Q: What does ωB97X-D3(BJ) give for the gas-phase Rh(CH2CHCH2)(CO)2 + HBr → RhH(CH2CHCH2)Br(CO)2 oxidative addition transition state (singlet PES)?
A: The absolute value of the imaginary frequency is 112 cm^-1 and the Σq_Hirshfeld (atoms of reactant 1) is 0.10 e.

Q: What does ωB97X-D3(BJ) give for the transition state for the gas-phase abstraction reaction SiCl(CH3)3 + SiCl3 → Si(CH3)3 + SiCl4 (on the doublet surface)?
A: The absolute value of the imaginary frequency is 111 cm^-1, the bond length d_Si–Si of the additional intermolecular bond between the reactants is 2.61 Å, the Si-Si Mayer index, additional bond between the reaction partners is 0.50, the Σq_Hirshfeld (atoms of reactant 1) is 0.11 e and the net spin population on the first reactant fragment is 0.60.